At the DFT (PBEsol) level, CoFe₂Ni₃ (P1) shows a net magnetic moment μ of 1.43 μB/atom. According to DFT-LDA, the (11-20) surface of LiCeCu2P2 (P-3m1) (7.9 Å film) has a net magnetic moment μ of 0.15 μB/atom.